First-principles data

PBEsol gives cubic VMo (Fd-3m, No. 227) a density of states within about 0.4 eV of the Fermi energy of 0.842 states/eV per atom.